Simulation summary

Calculations on K2GeTe3O12 (R-3m) with r2SCAN + SOC yield a VB spin splitting of 0.00 meV, a spin-splitting parameter α of the valence band of 0.00 eV Å, a spin splitting of the conduction band of 0.00 meV and a linear spin-splitting coefficient of the conduction band of 0.00 eV Å.
With r2SCAN + SOC, we obtain for K2Cd2PoO6 (C2/m) a VB spin splitting of 0.00 meV, a spin-splitting parameter α of the valence band of 0.00 eV Å, a spin splitting of the conduction band of 0.00 meV and a linear spin-splitting coefficient of the conduction band of 0.00 eV Å.
Calculations on MgAl2Si6O16 (P1) with r2SCAN + SOC yield a VB spin splitting of 2 meV and a spin splitting of the conduction band of 0.00 meV.
Calculations on C24H34O6 (C2) with r2SCAN + SOC yield a VB spin splitting of 0.00 meV and a spin splitting of the conduction band of 0.00 meV.
With r2SCAN + SOC, we obtain for SrZrO3 (P4mm) a VB spin splitting of 0.00 meV, a spin splitting of the conduction band of 0.00 meV and a linear spin-splitting coefficient of the conduction band of 0.08 eV Å.
With r2SCAN + SOC, we obtain for NH4Ge3O4(BO4) (P-1) a VB spin splitting of 0.00 meV, a spin-splitting parameter α of the valence band of 0.00 eV Å, a spin splitting of the conduction band of 0.00 meV and a linear spin-splitting coefficient of the conduction band of 0.00 eV Å.
Calculations on AgBePO4 (I-4) with r2SCAN + SOC yield a VB spin splitting of 59 meV and a spin splitting of the conduction band of 0.00 meV.
Calculations on C6H6CuN5 (Pmmn) with r2SCAN + SOC yield a VB spin splitting of 0.00 meV, a spin-splitting parameter α of the valence band of 0.00 eV Å, a spin splitting of the conduction band of 0.00 meV and a linear spin-splitting coefficient of the conduction band of 0.00 eV Å.
With r2SCAN + SOC, we obtain for C12H8FeN2 (P2_1/m) a VB spin splitting of 0.00 meV, a spin-splitting parameter α of the valence band of 0.00 eV Å, a spin splitting of the conduction band of 0.00 meV and a linear spin-splitting coefficient of the conduction band of 0.00 eV Å.
Calculations on C14H14Br2O2Se (P-1) with r2SCAN + SOC yield a VB spin splitting of 0.00 meV, a spin-splitting parameter α of the valence band of 0.00 eV Å, a spin splitting of the conduction band of 0.00 meV and a linear spin-splitting coefficient of the conduction band of 0.00 eV Å.
With r2SCAN + SOC, we obtain for Tl2GeF4 (Fmm2) a VB spin splitting of 0.00 meV, a spin splitting of the conduction band of 79 meV and a linear spin-splitting coefficient of the conduction band of 0.36 eV Å.
Calculations on BaAs2 (Pc) with r2SCAN + SOC yield a VB spin splitting of 7 meV, a spin splitting of the conduction band of 0.00 meV and a linear spin-splitting coefficient of the conduction band of 0.12 eV Å.
Calculations on C12H10N2O (Pc) with r2SCAN + SOC yield a VB spin splitting of 0.00 meV and a spin splitting of the conduction band of 0.00 meV.
With r2SCAN + SOC, we obtain for InICl2 (P-1) a VB spin splitting of 0.00 meV, a spin-splitting parameter α of the valence band of 0.00 eV Å, a spin splitting of the conduction band of 0.00 meV and a linear spin-splitting coefficient of the conduction band of 0.00 eV Å.
Calculations on hcp Kr with r2SCAN + SOC yield a VB spin splitting of 0.00 meV, a spin-splitting parameter α of the valence band of 0.00 eV Å, a spin splitting of the conduction band of 0.00 meV and a linear spin-splitting coefficient of the conduction band of 0.00 eV Å.
With r2SCAN + SOC, we obtain for C12H6O2Br4 (C2) a VB spin splitting of 0.00 meV and a spin splitting of the conduction band of 5 meV.